DFT results

Formula; Symmetry; Functional; Elastic stiffness constant C44 [GPa]; Elastic stiffness constant C55 [GPa]; Elastic stiffness constant C66 [GPa]; Elastic stiffness constant C14 [GPa]; Elastic stiffness constant C15 [GPa]; Elastic stiffness constant C16 [GPa]
CaVP₂O₇; P1̄; r²SCAN+U; 41.1; 56.7; 59.0; -6.3; -10.6; 2.1